DFT results

Calculations on the (100) φ-AgIn2 surface (film thickness 13.6 Å) with BEEF-vdW (remark: doubtful: it includes the strain energy of another functional's geometry) yield a surface energy of 0.55 J/m².